SiH2Cl2* → SiHCl2* + H* on the Si-terminated Mo3Si(110) surface with 3.7 PF3/nm² preadsorbed, surface cell area 1.35 nm² by r2SCAN+rVV10//rev-vdW-DF2 (remark: not checked against measurements; the layer rearranges into a higher form than its reference, and a lower one may exist; an adsorbed state may be short-lived) -> energy of reaction with all species adsorbed separately -0.18 eV
reaction Rh(C2H4)2(Cp)* + H* → Rh(C2H4)2* + CpH* on Rh(100) by r2SCAN+rVV10//rev-vdW-DF2 (remark: this method puts whole depositions too far uphill; an adsorbate's ring lies on the surface, and has nearly left its metal) -> energy of reaction with all species adsorbed separately -0.45 eV
conversion of adsorbed N2H4 and adsorbed CH3O into adsorbed CH3OH and adsorbed NH2NH on Hf/N-terminated HfN(100) by r2SCAN+rVV10//rev-vdW-DF2 (remark: not checked against measurements) -> energy of reaction with all species adsorbed separately 0.69 eV
(2×2) reconstruction of clean InAs(111)B, reaction SiH4(g) → SiH3* + H* (dissociative adsorption) at two atoms of one trimer (bare As and bare As), 1.92 nm² surface cell by ωB97M-V//r2SCAN+rVV10 (remark: not checked against measurements; other bonds change too) -> E_rxn (product vs. separated reactants) 0.91 eV
reaction AlH(N(CH3)2)* → Al(N(CH3)2)* + H* on Al/Cu-terminated η2-CuAl(001) (axes b < c < a) by r2SCAN+rVV10//rev-vdW-DF2 (remark: this method puts whole depositions too far uphill) -> energy of reaction with all species adsorbed separately 0.29 eV
I elimination from cyclo[CH(SiI2)CHCHCHCH]* to cyclo[CH(SiI)CHCHCHCH]* + I* on HfSi(210) with Si termination (axes b < c < a) by r2SCAN+rVV10//rev-vdW-DF2 (remark: not checked against measurements) -> energy of reaction with all species adsorbed separately -0.30 eV
elementary step CH2CH(CH2)O* + * → CH2CHCH2* + O* on Ir(100) by optB88-vdW//rev-vdW-DF2 (remark: not checked against measurements) -> energy of reaction with all species adsorbed separately -0.25 eV
reaction CH3C(CH)O* + O* → CH3C(C)O* + OH* on the Pt(111) surface by optB88-vdW//rev-vdW-DF2 (remark: not checked against measurements) -> energy of reaction with all species adsorbed separately -0.10 eV
hydroxylated m-HfO2(-111) (2.3 terminal OH nm⁻², 2.3 bridging OH nm⁻²), reaction O-H* + O-WF5* → (O)2WF4* + HF (later ligand exchange; following O-H* + WF6 → O-WF5* + HF; the grafted W is bonded to two O of the surface), 1.31 nm² supercell by rev-vdW-DF2//r2SCAN+rVV10 (remark: not checked against measurements) -> energy of reaction including desorption of the gaseous product 1.83 eV, reaction energy with the products still adsorbed 1.22 eV, desorption energy of the gaseous byproduct 0.60 eV
otherwise clean AlAs(110), reaction Ga(CH3)2* → GaCH3* + CH3* (decomposition of an adsorbed fragment; the group's CH3 moves to a surface Al atom that is three or more bonds from its site, and its Ga atom bonds to a surface As atom that is two bonds from its site) at two bonded surface atoms (Al-CH3 and As-Ga(CH3)2), 1.36 nm² cell by RPBE//r2SCAN+rVV10 (remark: not checked against measurements) -> energy change of the reaction 0.47 eV, reaction energy into the product at the optimal site identified -0.03 eV
the reaction Ni(CH2CHCH2)(Cp)* + H* → Ni(CH2CHCH2)* + CpH* on Al-terminated NiAl(100) by RPBE//rev-vdW-DF2 (remark: this method puts whole depositions too far uphill) -> energy of reaction with all species adsorbed separately -1.35 eV
otherwise H-passivated Si(110) surface, reaction PH2* + H* → PH* + H2(g) (elimination from an adsorbed fragment; the group's H leaves with the other site's H) at two bonded surface atoms (Ge-PH2 and Ge-H), 1.25 nm² supercell by RPBE//r2SCAN+rVV10 (remark: not checked against measurements) -> reaction energy to the infinitely separated products, at the most favorable site found 1.28 eV
CH3Br* → CH3* + Br* on the Si/Ti-terminated C54-TiSi2(131) surface (lattice parameters a < b < c) by optB88-vdW//rev-vdW-DF2 (remark: not checked against measurements) -> energy of reaction with all species adsorbed separately -1.77 eV
otherwise clean InP(111)A with the 2×2 reconstruction, reaction CH3* + H* → CH4(g) (recombinative desorption) at two bonded surface atoms (In-CH3 and P-H), 1.80 nm² surface cell by ωB97M-V//r2SCAN+rVV10 (remark: not checked against measurements) -> overall reaction energy, products separated -0.25 eV, ΔE_rxn (adsorbed products, before desorption) -0.41 eV, desorption energy E_des (gaseous product) 0.16 eV
CH3CH2OH* dissociation to CH2CH2OH* + H* on O/Mo(110) with 10.7 O atoms/nm², surface cell area 1.12 nm² by r2SCAN+rVV10//rev-vdW-DF2 (remark: not checked against measurements; the layer rearranges into a lower form than its reference; the layer has a lower arrangement that the search missed) -> energy of reaction with all species adsorbed separately -0.09 eV
adsorbate-free, TiO2-terminated (001) slab of tetragonal SrTiO3, etch step *TiCl + HCl(g) → *TiCl-Cl + H (on 1 O) (HCl splitting its H-Cl bond; once the site has reacted with 1 HCl), 1.21 nm² surface cell by r2SCAN+rVV10 (remark: not checked against measurements; other bonds change too; the product isn't quite the equation's) -> product energy with respect to the separated reactants -1.68 eV
the reaction TaHCp2(NH)* → TaHCp2* + NH* on N-terminated ε-TaN(10-11) by rev-vdW-DF2 (remark: this method puts whole depositions too far uphill; an adsorbate's ring lies on the surface, and has nearly left its metal) -> energy of reaction with all species adsorbed separately -0.31 eV
otherwise clean GaAs(001)-β2(2×4), reaction Al(CH3)2* → AlCH3* + CH3* (decomposition of an adsorbed fragment; the group's CH3 moves to a surface Ga atom that is two bonds from its site, and its Al atom bonds to a surface As atom that is bonded to its site) at a threefold atom at the trench's edge and the dimer atom that it bears (Ga-CH3 and As-Al(CH3)2), 2.55 nm² cell by ωB97M-V//r2SCAN+rVV10 (remark: not checked against measurements; the surface rearranged as it relaxed) -> energy change of the reaction 0.55 eV
*CH3CHCHC → *CH3CCHC + *H on Ni2Al3(10-11) (Al-terminated) by optB88-vdW//rev-vdW-DF2 (remark: not checked against measurements) -> energy of reaction with all species adsorbed separately -0.15 eV
the reaction cyclo[C(CH2CH3)(SiH3)CHCHCHCH]* → cyclo[C(CH2CH3)(SiH2)CHCHCHCH]* + H* on Co/Si-terminated CoSi2(110) by rev-vdW-DF2 (remark: not checked against measurements) -> energy of reaction with all species adsorbed separately -0.61 eV
the reaction Si2H6* → 2 SiH3* on Si-terminated tetragonal WSi2(112) precovered with 14.5 Si per nm², 1.24 nm² cell by optB88-vdW//rev-vdW-DF2 (remark: not checked against measurements; the surface itself rearranges; the layer rearranges into a lower form than its reference; an adsorbed state may be short-lived; the search may have missed a lower arrangement of the layer) -> energy of reaction with all species adsorbed separately -2.08 eV
reaction Si2H6* → 2 SiH3* on Ni/Si-terminated NiSi(111) precovered with 1.9 Me-amd per nm², 1.54 nm² cell, Me-amd: N,N'-dimethylacetamidinate by optB88-vdW//rev-vdW-DF2 (remark: not checked against measurements; an adsorbed state may be short-lived; the layer rearranges into a higher form than its reference, and a lower one may exist; the search may have missed a lower arrangement of the layer) -> energy of reaction with all species adsorbed separately -0.94 eV
otherwise H-terminated 3C-SiC(001)-(2×1) surface, reaction C2H5* → H* + C2H4(g) (β-hydride elimination; the group's β H atom goes to the Si atom that bore the alkyl) at the two atoms of one dimer (Si-C2H5 and Si-H), 1.52 nm² surface cell by r2SCAN+rVV10 (remark: not checked against measurements; other bonds change too) -> overall reaction energy, products separated 3.06 eV, ΔE_rxn (adsorbed products, before desorption) 2.85 eV, desorption energy E_des (gaseous product) 0.21 eV
amorphous-phase Ta2O5, reaction Ta-O + HCl → Ta-Cl + H-O of one molecule with one Ta-O bond, mean from a sample of 3 typical bonds by r2SCAN+rVV10 (remark: this method missed its lab check on reaction energies; a learned potential made the glass; the search is unsure in glasses with a metal; many such bonds gave no path; at some sites the attacked bond doesn't fully break) -> product-state energy with the free molecule plus empty glass as the zero of energy (negative = more stable) 1.07 eV
α-cristobalite SiO2(101) surface with 4.9 single silanol groups/nm², reaction O-Al(iBu)2* + NH3 → O-Al(iBu)(NH2)* + isobutane (co-reactant's ligand exchange; following O-H* + Al(iBu)3 → O-Al(iBu)2* + isobutane; the grafted Al is bonded to one O and one OH of the surface), 1.63 nm² supercell by HSE06-D3(BJ)//r2SCAN+rVV10 with a ωB97M-V cluster correction (remark: not checked against measurements) -> final-state energy with the by-product desorbed, referenced to the isolated reactants -0.45 eV, reaction energy from isolated reactants to adsorbed products (before desorption) -0.74 eV, desorption energy of the gaseous byproduct 0.29 eV
the reaction AlF* → Al* + F* on Al-terminated D023-ZrAl3(110) by r2SCAN+rVV10//rev-vdW-DF2 (remark: this method puts whole depositions too far uphill) -> energy of reaction with all species adsorbed separately -0.26 eV
amorphous Si2N2O with 1.7 NH2, 3.4 OH and 3.4 NH per nm², etch step (*O)SiF3 + HCl(g) → *OH + SiClF3(g) (HCl breaking the last Si-O back bond; once the site has reacted with 2 HF; the site also has a dative bond to *NH2), at the Si that starts bonded to F at 1.64, F at 1.64, F at 1.67, N at 1.75 and O at 1.77 Å, whose 1.77 Å bond breaks, 1.18 nm² cell by r2SCAN+rVV10 (remark: not checked against measurements; one patch of a glass that a learned potential made; one site of one small amorphous model; the reference surface relaxed to a lower form; the surface is metastable, as it has a lower form) -> E(separated products) − E(separated reactants) at the best site found 0.17 eV
the reaction CH2NH2* → CH2NH* + H* on Al/Cu-terminated θ-CuAl2(101) by rev-vdW-DF2 (remark: not checked against measurements) -> energy of reaction with all species adsorbed separately -0.06 eV
CCHCHCC(a) → CHCHC(a) + C2(a), Ti5Si3(0001), Si/Ti termination by rev-vdW-DF2 (remark: not checked against measurements; the program warned about an electronic state; an adsorbed atom has sunk below the surface) -> energy of reaction with all species adsorbed separately -2.31 eV
otherwise H-terminated Si(001)-(2×1), reaction SnH3* + H* → SnH2* + H2(g) (elimination from an adsorbed fragment; the group's H leaves with the other site's H) at the two atoms of one dimer (Si-SnH3 and Si-H), 2.36 nm² supercell by RPBE//r2SCAN+rVV10 (remark: not checked against measurements) -> reaction energy to the infinitely separated products, at the most favorable site found 0.90 eV
the reaction Ti(CH3)Cp2* → TiCp2* + CH3* on Si-terminated TiSi(210) (axes b < c < a) by rev-vdW-DF2 (remark: this method puts whole depositions too far uphill; the surface itself rearranges) -> energy of reaction with all species adsorbed separately -0.04 eV
H-containing amorphous SiOCN (11 at.% H, simulated as Si40O40N18C10H14), reaction Si-O + HBr → Si-Br + H-O of one molecule with one Si-O bond, attack at Si bearing 3 O and 1 C, leaving O attached to 2 Si with a bond angle of 153°, at one 1.67 Å bond selected for a low-energy product by rev-vdW-DF2 on r2SCAN+rVV10 geometries (remark: the same calculation in r2SCAN+rVV10 missed its lab check on reaction energies; the glass is a bond-switching model) -> product-state energy with the free molecule plus empty glass as the zero of energy (negative = more stable) -0.09 eV